We ran BEEF-vdW on indium replacing strontium in scheelite-type strontium molybdate in I4$_{1}$/a, No. 88 (sublattice concentration 1/4) and found that its total magnetization of the cell is 0.999 μB and its highest spin magnetic moment among all atomic sites is 0.447 μB.
When a neutral vacancy on the carbon sublattice in MnYC$_{2}$ in P6$_{3}$/mmc, No. 194 (32-atom host supercell) is calculated with r2SCAN+rVV10 (remark: doubtful), the total magnetization of the cell is 22.53 μB.
When tin replacing aluminum in AlSc$_{2}$YO$_{6}$ in R3, No. 146 (sublattice concentration 1/4) is calculated with r2SCAN, the total magnetization of the cell is 1 μB and the highest spin magnetic moment among all atomic sites is 0.224 μB.
When Cu substituting for Si in SiC2N4 in Pn-3m (1 in 4) is calculated with r2SCAN, the total magnetization of the cell is 2.992 μB and the highest spin magnetic moment among all atomic sites is 0.748 μB.
We ran r2SCAN+D3(BJ) on Si substituting for N (6-fold site) in wurtsalt ZnZrN2 in P3m1 (1 in 18) and found that its total magnetization of the cell is 1 μB and its highest spin magnetic moment among all atomic sites is 0.268 μB.
We ran MS0 on a neutral vacancy on the barium sublattice in WCuBa$_{2}$O$_{6}$ in I4/mmm, No. 139 (30-atom host supercell) (remark: doubtful: the run may have ended in a false, metastable or unconverged electronic or spin state) and found that its total magnetization of the cell is 0.000 μB and its highest spin magnetic moment among all atomic sites is 0.001 μB.
When Sn substituting for Sb (site 3 of 3) in In2Al4As3Sb3 in P3m1 (1 in 12) is calculated with LDA (remark: doubtful: the moment doesn't fit the electron count, so bands are partly filled on this k-mesh), the total magnetization of the cell is 0.511 μB and the highest spin magnetic moment among all atomic sites is 0.114 μB.
We ran HSE06 on Ba substituting for K in CsKO2 in C2/c (1 in 8) (remark: doubtful) and found that its total magnetization of the cell is 0.000 μB and its highest spin magnetic moment among all atomic sites is 0.000 μB.